With DFT-PBEsol, we obtain for Ge₃Si₇ (Imm2) ((001) biaxial strain, ε = +0.8%) a longest Si–neighbour distance in the first coordination sphere of 2.402 angstrom and a (001) out-of-plane strain of -0.634 %.
Calculations on FeB-type titanium monosilicide (Pnma) (under uniaxial strain of -0.8% in the [010] direction) with DFT-r2SCAN yield a longest Si–neighbour distance in the first coordination sphere of 2.764 angstrom and an average lateral strain of 0.231 %.